Simulation summary

a vacancy on the Si site near the SiO2-on-4H-SiC(1-100) interface (0.2 Å into the 4H-SiC from interface 2, at a site bonded to 3 C + 1 O) was studied in HSE06 (remark: one site in one model; the defect moves or rebonds away from this site; a broken-symmetry spin state; this method missed its lab check), where its effective correlation energy U (negative for negative-U behavior), charge state 0 equals 0.67 eV and its effective correlation energy U (negative for negative-U behavior), charge state -1 equals -0.20 eV.